According to r2SCAN meta-GGA, PaMn2GaSn [I4mm] has a largest atom-resolved magnetic moment of 3.73 Bohr magnetons, a μ0M of 0.11 T, an absolute value of the spin polarization at EF of 39 % and an energy advantage of parallel spin alignment over the best alternative arrangement of -17 meV per magnetic atom.

At the r2SCAN+rVV10 level, La3RhS6 [Pmc21] (no spin) shows a calculated lowest direct bandgap of 0.52 eV.

According to DFT (PBEsol), TiPd2Zn [Fm-3m] has a net magnetization of 0.0 μB per atom.

At the r2SCAN meta-GGA level, MnOs3 [P63/mmc] shows a volume per atom of 14 Å^3/atom.